{"formula": "Y3ScIn2N6", "sg": "Pmmm, no. 47", "xc": "LDA", "remark": "doubtful: it includes the strain energy of another functional's geometry", "mixing energy relative to Sc2InN3 and Y2InN3 in the Pmmm structure [meV per atom]": 27.07}